- Au₂In₃Sn in No. 160: GGA-PBE electronic density of states near the Fermi level (within about 0.2 eV) 0.357 states/eV per atom
- NiPO₃, sheet, lattice fixed to that of TiPO₃: HSE maximum site-projected spin moment 1.728 μB